DFT results

crystal  symmetry  case  functional  remark  result  experimental value
AgBiF4  I4_1md, No. 109  Pb_Bi defect, 1 in 4  HSE06  -  substitution energy E_sub 1.55 eV  -
Ba2S  P4/nmm  neutral N interstitial, 24-atom cell  HLE17  -  electronic density of states near the Fermi level (within about 0.4 eV) 0.788 states/eV per atom  -
Ca2Ni2Zn  Immm, No. 71  (100) surface, 8.2 Å film  r²SCAN+rVV10  -  vacuum work function 3.13 eV  -
Nb6WCN6  P3m1, No. 156  Ta_Nb defect (site 2 of 6), 5.56% Ta  r²SCAN  -  cell length a 2.947 angstrom; unit-cell parameter c 20.12 angstrom; average bond length at the dopant site (6 nearest neighbors) 2.218 angstrom; relative change in volume per atom -0.021 %  -
Fe3CoNi12  Amm2  -  PBEsol  -  magnetic moment 1.10 μB per atom  -
Sn5Ge7  Cm, No. 8  Sb_Sn defect (site 2 of 5), 1 in 10  PBEsol  -  electronic density of states near the Fermi level (within about 0.4 eV) 0.217 states/eV per atom  -
full-Heusler TiCo2Sn  -  (110) surface, 6.4 Å film  PBEsol  -  surface formation energy 1.83 J m-2  -
GaAl2As2Sb  Imm2, No. 44  (010) surface, 12.4 Å film  PBEsol  -  ionisation energy 4.75 eV  -
Pt7Zn2  P-31m, No. 162  -  MS2  -  theoretical electronic band gap 0.00 eV  -
ScU3Cu8Si8  I4mm  -  PBEsol  -  magnetic moment 0.31 μB per atom  -
hexagonal delafossite YCuO2  -  -  MS1  -  theoretical maximum gap around the Fermi energy 2.856 eV; theoretical occupied-unoccupied gap 2.856 eV  YCuO2 (phase not stated): optical gap 3.5 eV
kieserite-type H2MnSeO5  -  V_Mn^0 defect, 36-atom cell  r²SCAN  not the ground state  total spin moment per cell 13 Bohr magnetons; largest single-site spin moment (m_max) 4.291 Bohr magnetons  -